Computed values

| crystal | space group | case | theory | lowest Γ-point phonon frequency excluding acoustic modes (imaginary reported as negative) [cm-1] |
|---|---|---|---|---|
| K2 O1 | - | atomically thin sheet, with the lattice vectors of Tl2O | GGA-PBEsol | 138.1 |
| P1 Pd1 Sr1 | P6_3/mmc, No. 194 | - | GGA-PBEsol | 75.01 |
| Mn8 N1 | Fm-3m, No. 225 | - | MACE-MPA-0 (machine-learned potential) | 67.72 |
| O3 Sn1 Zn1 | R32, No. 155 | - | rigid-ion Morse (force field) | 114.0 |
| Au1 Ga1 Te2 | I-42d, No. 122 | - | LDA | 14.05 |
| Ge4 Pb2 Se1 Te5 | C2/m, No. 12 | - | SevenNet-0 (machine-learned potential) | -53.21 |
| S6 Sn2 Zr1 | R-3, No. 148 | - | rVV10 | -44.21 |
| Al1 Bi1 In1 P1 | P3m1, No. 156 | - | GGA-PBEsol | 17.23 |
| Al1 Mn1 Pb1 | P4/nmm, No. 129 | - | PET-OMat-S (machine-learned potential) | 59.07 |
| Ga2 Mg2 Sn3 | P-1, No. 2 | - | GGA-PBEsol | 31.65 |
| Cu3 Mo4 O12 Y1 | Im-3, No. 204 | - | SevenNet-l3i5 (machine-learned potential) | -157.1 |
| Zn3HfRh8 | P3m1 | - | GGA-PBEsol | -73.82 |